Simulation summary

transition-state theory on r2SCAN+rVV10 (no better than guessing on published processes) gives the initial uptake of bis(ethylcyclopentadienyl)ruthenium after the inhibitor butyltrihydroxysilane (100 Pa; a layer with a one-molecule gap in each cell wherever it stays) on bare TiN(100) versus amorphous Si3N4 with 4.3 NH2 and 4.3 NH per nm² (precursor at 10 Pa) (remark: this method missed its lab check on sticking probabilities; first steps on ideal surfaces, not a film's selectivity; one patch of a glass that a learned potential made; the slab has a lower form; this approach missed its lab check on selectivity; uptake on Si3N4 may be too high; uptake on TiN(100) may be too low) a log10(rate on TiN(100) / rate on Si3N4) at 250 °C of -38.3 and a log10(rate on TiN(100) / rate on Si3N4) at 350 °C of -32.9.